Computed values

HSE06 on r2SCAN geometries run on amorphous In-Ga-Zn oxide (In:Ga:Zn = 3:2:1), O atom (bonded to 2 Ga and 1 Zn; 2.55 Å from the defect) at an O vacancy with one H 2.9 Å away (charge -1; as H on metal; the missing O was bonded to 1 In, 1 Ga and 2 Zn; the metals nearest to the vacant site are Ga at 1.7 Å, In at 1.9 Å, Zn at 2.2 Å, Zn at 2.3 Å and In at 3.6 Å) (remark: such values missed their lab check; a learned potential made the glass; it may ionize in a larger cell; metals trap two of the electrons, and in HSE06 such forms are almost never as stable as charge +1) finished: C_Q(¹⁷O) = 5.90 MHz
PBEsol on HSE06 geometries run on SiO2-capped Si0.75Ge0.25(001) pseudomorphically strained to silicon, Ge vacancy (charge -1; spin moment 1 μB; 2.1 Å into the Si0.75Ge0.25 from the interface; nearest its centre are Si at 0.8 Å, Si at 2.1 Å and O at 2.2 Å) in a stack (remark: atoms' shifts narrowly missed their lab check; one small model of the interface; the alloy is an ordered stand-in) finished: initial-state Si 2p binding energy shift due to the defect, for a single atom 0.8 Å from the defect centre = 0.06 eV, initial-state Si 2p binding energy shift due to the defect, for a single atom 2.1 Å from the defect centre = -0.70 eV, initial-state O 1s binding energy shift due to the defect, for a single atom 2.2 Å from the defect centre = -0.69 eV, initial-state Ge 2p binding energy shift due to the defect, for a single atom 2.3 Å from the defect centre = -0.55 eV, initial-state Si 2p binding energy shift due to the defect, for a single atom 2.4 Å from the defect centre = -0.65 eV, initial-state O 1s binding energy shift due to the defect, for a single atom 2.4 Å from the defect centre = -0.85 eV
r2SCAN+rVV10 run on Si2Cl6 adsorbed on the bare (0001) facet of Ti, coverage 0.84 per nm², intact (remark: the slab's magnetism is unchecked; the slab's magnetism is probably much exaggerated; at best metastable, as a reacted form is lower in r2SCAN+rVV10) finished: shortest Cl_ads–Ti_surf bond distance = 2.90 Å, largest change in Si–Cl bond distance upon adsorption = 0.023 Å, largest adsorption-induced change in Si-Si bond length = 0.001 Å
HISS run on α-quartz silica [P3221, no. 154], pair made of a F substitutional on O and the H interstitial, net spin 1 μB at charge +1 and 0 μB at charge 0 (remark: one charge is never the lowest (negative U); from an extrapolated curve; such values missed their lab check) finished: relaxation energy in charge state +1, from the equilibrium geometry of charge state 0 = 2.42 eV
ωB97X-D3(BJ) run on initial complex formed between BBr3 and CH3CH(CH3)OH in the gas phase before protolytic cleavage to BBr2OCH(CH3)2 and HBr, singlet finished: B–Br distance (bond broken in the reaction) = 1.98 Å, Mayer bond order of the B–Br bond broken in the reaction = 1.18, H–O distance (bond broken in the reaction) = 0.97 Å, Mayer bond order of the H–O bond broken in the reaction = 0.89, B-O bond distance (bond that forms during the reaction) = 1.57 Å, boron-oxygen bond order from Mayer analysis for the bond that the reaction forms = 0.78
r2SCAN run on amorphous indium zinc oxide with an atomic In:Zn ratio of 2:1, O atom (bonded to 1 In and 2 Zn; 2.88 Å from the defect) at an O vacancy holding two H (charge 0; as two H on metals; the missing O was bonded to 4 In; nearest metals In at 2.1 Å, In at 2.3 Å, In at 2.4 Å, In at 2.8 Å and Zn at 3.7 Å) (remark: not checked against measurements; a learned potential made the glass; with the core hole its sign may differ) finished: O 1s binding energy shift in the initial-state approximation, relative to the O mean in the pristine film = -0.33 eV, initial-state chemical shift of the O 1s XPS binding energy from the same atom's defect-free value = -0.03 eV
transition-state theory on rev-vdW-DF2//r2SCAN+rVV10 run on β-Si3N4(0001) with 6.0 NH2 and 6.0 NH per nm², reaction N-H* + SiH3(NsBu2) → N-SiH3* + HNsBu2 (first ligand exchange; NsBu2 = di-sec-butylamido), 1.50 nm² cell (remark: r2SCAN+rVV10 missed its lab check on barriers) finished: lg(k/s⁻¹) for passage over the barrier from the adsorbed state at 100 °C = -3.9, lg(k/s⁻¹) for passage over the barrier from the adsorbed state at 200 °C = -0.5, lg(k/s⁻¹) for passage over the barrier from the adsorbed state at 300 °C = 1.8, lg(k/s⁻¹) for passage over the barrier from the adsorbed state at 400 °C = 3.3
r2SCAN ΔSCF run on amorphous In-Ga-Zn oxide (In:Ga:Zn = 1:2:1), O atom (neighbours Ga at 1.94 Å (which has 4 O), Ga at 2.12 Å (5 O), In at 2.15 Å (6 O), In at 2.30 Å (4 O); 2.18 Å from the defect) at an O vacancy with one H 3.5 Å away (charge -1; as H on metal; the missing O was bonded to 1 In and 2 Ga; the metals nearest to the vacant site are In at 1.5 Å, Ga at 1.7 Å, In at 2.6 Å, Ga at 2.9 Å and Ga at 3.2 Å) (remark: not checked against measurements; a learned potential made the glass; metals trap two of the electrons, and in HSE06 such forms are almost never as stable as charge +1; without the cell's charged background, about 0.2 eV higher per unit of positive charge) finished: O 1s chemical shift in binding energy, referenced to the average of all O sites in the defect-free film = -1.26 eV
HSE06 at r2SCAN's lattice run on zinc-blende SiGe [F-43m, no. 216], pair made of a Sb substitutional on Si and the F interstitial, an ordered alloy, charge 0, Cs symmetry, local vibrational mode: the highest of 5 found about its light atoms, mostly of atoms other than the defect's F (remark: the defect has a further local mode, which wasn't calculated) finished: harmonic frequency calculated in the 64-atom host supercell with one k-point = 437 1/cm
rev-vdW-DF2 run on bare Au(111), ordered monolayer of the alcohol C18H38O (R-OH → RO* + ½ H2, R = octadecyl), 3.92 molecules per nm², 2 per cell (remark: not checked against measurements; without the herringbone reconstruction) finished: ΔE_rxn per molecule (vs uncoated surface + gas, negative if favourable) = -0.62 eV, grafting energy per unit area from the vapour onto the ungrafted surface (negative = favourable) = -2.4 eV/nm², φ (uncoated substrate) = 5.49 eV
r2SCAN run on IrO2 [P42/mnm], Au migration by the interstitial mechanism (remark: not checked against measurements; a structure wasn't relaxed in its final electronic state) finished: migration energy along [001] = 0.07 eV, barrier to long-range 3D migration = 2.04 eV, solution energy at the highest saddle point, relative to bulk Au = 7.27 eV
ωB97M-V//ωB97X-D3(BJ) run on the gas-phase protolysis RuF5 + HCl → RuClF4 + HF (remark: this method missed its lab check on activation energies) finished: enthalpy of activation at 298 K relative to the separated reactants on the quartet path = -54.1 kJ mol⁻¹
r2SCAN+rVV10 run on amorphous TeO2, reaction Te-O + H2O → Te-OH + H-O of one molecule with one Te-O bond, at one 1.86 Å bond picked as typical, with the attacked Te bonded to 4 O, and the leaving O to 2 Te at an angle of 156° to the bond (remark: a learned potential made the glass; other bonds change too) finished: ΔE_ZPE at the TS (vs. free gas + empty glass) = 0.08 eV
r2SCAN+rVV10 run on (111)-oriented germanium in which every top surface atom carries one H atom, etch step (*Ge)SiBr3 + HF(g) + H2O(g) → *GeH + H2O(g) + SiBr3F(g) (HF breaking the last Si-Ge back bond, with H2O as the proton's relay), 1.25 nm² cell (remark: this method missed its lab check on barriers; a higher saddle may lie on the way; the saddle covers only a later part of the step; the saddle covers only part of the step) finished: reverse barrier from the adsorbed products = 2.00 eV
LAK on r2SCAN geometries run on amorphous indium gallium oxide with an atomic In:Ga ratio of 2:1, In atom (bonded to 5 O; to 6 O without the defect; 3.58 Å from the defect) at an O vacancy (charge 0; the missing O was bonded to 2 In and 1 Ga; nearest metals In at 1.7 Å, In at 1.9 Å, Ga at 2.0 Å, In at 3.6 Å and In at 3.8 Å) (remark: such values missed their lab check, which had only other elements; a learned potential made the glass) finished: indium-115 quadrupolar coupling C_Q = 360 MHz
r2SCAN molecular dynamics run on OH-terminated a-Al2O3, reconstructed, with 3.6 F/nm² substituted for OH, recoil ejection of AlF from the surface, kick along the outward normal to the group AlF as a whole with ligands that it shared with its neighbours, which has 4 Al-O and 1 F-Al bonds to the surface and whose Al lies 2.39 Å below the highest atom, 1.11 nm² cell at 0 K, one trajectory after a recoil of 28.56 eV (remark: a learned potential made the glass) finished: maximum slab-atom displacement d_max as the AlF clears the surface = 2.27 Å
LAK ΔSCF on r2SCAN geometries run on amorphous phase of In-Ga-Zn-O with 1:4:1 cation stoichiometry, O atom (neighbours Ga at 1.79 Å (which has 4 O), In at 2.09 Å (5 O), In at 2.14 Å (4 O); 2.48 Å from the defect) at interstitial H (charge -1; as H on metal; nearest metals In at 1.9 Å, In at 2.1 Å, Ga at 2.8 Å, In at 3.0 Å and Ga at 3.0 Å) (remark: not checked against measurements; a learned potential made the glass; usually not the lowest form at this charge; without the cell's charged background, about 0.2 eV higher per unit of positive charge) finished: O 1s chemical shift in binding energy, referenced to the average of all O sites in the defect-free film = -0.69 eV
PBEsol + non-self-consistent spin-orbit coupling on rescaled r2SCAN geometries run on AuAl2 (purple plague) [Fm-3m, no. 225], free-standing 2.97 nm thick (110) film, 14 atomic layers, 300 K, current along [1-10] (remark: not checked against measurements) finished: G_ball/W (ΔEF = -0.2 eV) = 23.6 G₀/nm, G_ball/W (ΔEF = -0.1 eV) = 23.3 G₀/nm, G_ball/W (ΔEF = +0.1 eV) = 22.1 G₀/nm, G_ball/W (ΔEF = +0.2 eV) = 20.7 G₀/nm
r2SCAN run on amorphous In-Ga oxide (In:Ga = 1:2), O atom (bonded to 1 In and 2 Ga at 1.87 to 2.11 Å), defect-free, quenched sample 3 (remark: such values missed their lab check; a learned potential made the glass) finished: C_Q(¹⁷O) = 6.10 MHz, EFG asymmetry parameter η = 0.56
r2SCAN+rVV10 run on isolated slab with 6 metal-atom layers built from bulk antipolar Pbca HfO2 in the (100) orientation, indexed on a 10.0 × 5.2 × 5.0 Å cell, with 3 H2O taken up on each face per 26 Å² cell (remark: not checked against measurements; the bare film is only metastable; some molecules are loosely bound and turn easily; sensitive to the arrangement of H) finished: change in ionization potential relative to the bare film (from the bulk VBM, averaged over both surfaces) = -0.09 eV
DD-RSH-CAM run on Ga3AlP4 [P-43m, no. 215], Ta substitutional on Ga, an ordered alloy finished: shortest Ta–P separation, defect charge -1 = 2.43 Å, off-center displacement of Ta (charge state -1) = 0.08 Å
LAK on r2SCAN geometries run on amorphous Ga2O3, O atom (bonded to 3 Ga; 3.11 Å from the defect) at an O vacancy holding one H (charge +1; as H on metal; the missing O was bonded to 3 Ga; nearest metals Ga at 1.9 Å, Ga at 2.2 Å, Ga at 2.6 Å, Ga at 2.7 Å and Ga at 2.9 Å) (remark: such values missed their lab check; a learned potential made the glass) finished: C_Q(¹⁷O) = 4.78 MHz
r2SCAN ΔSCF run on amorphous phase of In-Ga-Zn-O with 2:1:2 cation stoichiometry, In atom (with a share of the trapped electrons; neighbours O at 2.16, 2.19 and 2.21 Å; nearest metal Zn at 2.59 Å; 1.94 Å from the defect) at an O vacancy with one H 3.5 Å away (charge -1; as H on metal; the missing O was bonded to 1 In, 1 Ga and 1 Zn; the metals nearest to the vacant site are Zn at 1.7 Å, In at 1.9 Å, In at 2.4 Å, Zn at 3.3 Å and In at 3.4 Å) (remark: not checked against measurements; a learned potential made the glass; it may ionize in a larger cell; metals trap two of the electrons, and in HSE06 such forms are almost never as stable as charge +1; without the cell's charged background, about 0.2 eV higher per unit of positive charge) finished: In 3d chemical shift in binding energy, referenced to the average of all In sites in the defect-free film = -0.37 eV
HSE06 run on an O vacancy near the interface of SiO2 on the polar faces of 4H-SiC, 0.7 Å into the amorphous SiO2 from interface 2, the C face, (000-1), of 4H-SiC against SiO2 (remark: one site in one model; one charge is only metastable; this method missed its lab check) finished: +1/0 trap level above the valence band edge of 4H-SiC = -0.66 eV, 0/-1 trap level above the valence band edge of 4H-SiC = 3.97 eV